First-principles data

orthorhombic CsSr2TaO5 (Immm, No. 71) by hybrid DFT (HSE06) => calculated least direct gap 5.03 eV, calculated band gap with spin-orbit coupling 4.88 eV, calculated least direct gap with spin-orbit coupling 4.96 eV
Pd5Pt2Ag2 (P-1) by DFT (r2SCAN) => mean Bader basin volume (Pd) 15.2 Å³, mean Bader basin volume (Pt) 17.0 Å³, mean Bader basin volume (Ag) 14.7 Å³